Simulation summary

Si: silicon with 1 Cu and 1 Li added, in charge state +1, structure d0e932
functional: PBEsol
relative energy (starting structure = 0): -2.48 eV